- MoSe2: monolayer MoSe2 with 3 H added and 2 Se removed, structure b307d4: PBEsol ΔE vs. initial structure 0.65 eV
- Si: silicon with 1 C and 3 O added, and 1 Si removed, structure ba9895: PBEsol ΔE vs. initial structure -0.36 eV
- GaN: GaN with 4 H added, structure b1bb3e: PBEsol ΔE vs. initial structure -4.24 eV
- Ru: the Ru(0001) surface with 1 C and 1 O added, structure 673d98: PBEsol ΔE vs. initial structure -1.07 eV
- HfO2: monoclinic HfO2 with 1 Al added, and 1 Hf and 2 O removed, in charge state +1, structure 1634bb: PBEsol ΔE vs. initial structure -0.20 eV
- SiO2: α-quartz with 3 C and 1 H added, and 3 Si removed, in charge state +1, structure f3069e: PBEsol ΔE vs. initial structure -0.21 eV
- MgO: MgO with 2 B and 1 C added, and 1 Mg removed, in charge state −2, structure d4982d: PBEsol ΔE vs. initial structure -2.06 eV
- Al2O3: α-Al2O3 with 1 C and 1 N added, and 1 Al and 2 O removed, structure 76c841: r2SCAN ΔE vs. initial structure -1.05 eV
- SiC: 4H-SiC with 2 Al and 1 C added, and 3 Si removed, in charge state −2, structure 25cf6b: PBEsol ΔE vs. initial structure -0.41 eV
- BN: monolayer hexagonal BN with 2 C and 1 Si added, and 1 B and 1 N removed, structure 1cf736: r2SCAN ΔE vs. initial structure -2.92 eV
- ZrO2: monoclinic ZrO2 with 2 Al and 1 Cl added, and 2 Zr removed, in charge state −1, structure d420bc: r2SCAN ΔE vs. initial structure -1.90 eV